{"formula": "Si: the Si(001) surface with 1 B, 4 P and 1 H added, structure 9c5b44", "xc": "PBEsol", "total energy change from the initial state [eV]": -0.15}
{"formula": "HfO2: monoclinic HfO2 with 2 Al added, and 2 Hf and 1 O removed, structure 06f1b6", "xc": "PBEsol", "total energy change from the initial state [eV]": -0.79}
{"formula": "SiC: 4H-SiC with 2 N and 1 O added, and 1 C and 1 Si removed, in charge state −1, structure 45a6e5", "xc": "PBEsol", "total energy change from the initial state [eV]": -0.30}